DFT results

Compound	System	Theory	Remark	Result
model SiOCH: methylated a-SiO₂, 2.8 Si-CH₃ nm⁻², 1.4 OH nm⁻²	acetylacetone (enol) adsorbed, in-plane cell area 1.45 nm², pressure of the gas 10 Pa	transition-state theory on r2SCAN+rVV10	not checked against measurements; one patch of a glass that a learned potential made; the slab may have a lower form	log10 θ_mol,eq (fractional, non-reactive) at 250 °C -6.1
rutile TiO2	(100) film clamped to the lattice of WO2, space group C2, the ideal rutile cell's axes	DFT-LDA	the same calculation in PBEsol on the r2SCAN+rVV10 structure missed its lab check; one mode may be slightly unstable	high-frequency dielectric constant along a 6.70; ε^∞_bb 7.20; electronic (ion-clamped) permittivity along c 8.84
am-InGaZnO₄	Zn atom (neighbours O at 1.92, 1.95 and 2.02 Å; nearest metal In at 2.84 Å; 1.87 Å from the defect) at an O vacancy (charge +1; the missing O was bonded to 3 In and 1 Zn; nearest metals In at 1.8 Å, Zn at 1.9 Å, In at 2.5 Å, In at 2.6 Å and Ga at 3.5 Å)	r2SCAN meta-GGA	not checked against measurements; a learned potential made the glass; the isotropic part lacks core polarization; this form is never the stable one in HSE06	isotropic HFCC of ⁶⁷Zn 108 MHz; principal ⁶⁷Zn hyperfine coupling constant of smallest magnitude 96.0 MHz; principal ⁶⁷Zn hyperfine coupling constant of intermediate magnitude 103 MHz; largest-magnitude principal value of the ⁶⁷Zn hyperfine tensor 126 MHz
F on O's site in amorphous In-Ga oxide (In:Ga = 1:1)	at an O site originally bonded to Ga at 1.84 Å, Ga at 1.86 Å, In at 2.08 Å, Fermi level at the conduction band minimum, against ½F2 and ½O2	HSE06 (relaxed in HSE06)	a learned potential made the glass; not checked against measurements; one site in one model	E_form, charge state +1 -0.78 eV
the asymmetric 90° grain boundary (1 0 0)/(0 1 0) in MnP-type NiSi	-	r2SCAN + Landauer transport	this method missed its lab check on pure metals' clean boundaries	resistance-area product 1.95 fΩ m²; mean electron reflection probability for incidence from the (1 0 0) grain 56.0 %; mean electron reflection probability for incidence from the (0 1 0) grain 51.1 %; Landauer conductance per unit cross-sectional area 0.2748 ×10¹⁵ S/m²
pristine anatase TiO₂(101)	surface Ti atom (bonded to 5 O; 0.9 Å below the surface's top heavy atom; one of 6 alike)	r2SCAN+rVV10	-	minimum Ti–O bond length 1.77 Å; maximum bond distance r_max(Ti–O) 2.03 Å
amorphous In-Ga-Zn oxide (In:Ga:Zn = 1:2:1)	H atom (neighbours Zn at 1.55 Å (which has 4 O), Ga at 2.06 Å (4 O); nearest O at 2.43 and 2.44 Å) at interstitial H (charge -1; as H on metal; nearest metals Zn at 1.5 Å, Ga at 2.1 Å, In at 3.3 Å, Zn at 3.4 Å and Ga at 3.5 Å)	LAK on r2SCAN geometries	such values missed their lab check, which had only other elements; a learned potential made the glass; usually not the lowest form at this charge; includes a lasting rearrangement of the glass	electric quadrupole coupling constant C_Q of the ²H nucleus 0.077 MHz; EFG asymmetry parameter η 0.23
Rh(211) surface reaction step Al(CH₃)₃Cl(s) + Rh(PF₃)₂(s) → Rh(CH₃)(PF₃)₂(s) + Al(CH₃)₂Cl(s), with (s) denoting an adsorbed surface species	-	harmonic transition-state theory on RPBE//rev-vdW-DF2	a pose with a barely broken bond is lower; only an estimate, as no saddle converged	base-10 logarithm of the per-site forward rate constant in s⁻¹ at 200 °C and unit coverages -5.0; base-10 logarithm of the per-site forward rate constant in s⁻¹ at 300 °C and unit coverages -2.2; base-10 logarithm of the per-site forward rate constant in s⁻¹ at 400 °C and unit coverages -0.1